Computed values

Within DFT (r2SCAN), lithium hydrogen difluoride in R-3m is found to have a zero-field quadrupolar resonance frequency ν_NQR for Li-7 of 0.000 MHz and a quadrupole coupling constant C_Q of ⁷Li of 0.000 MHz.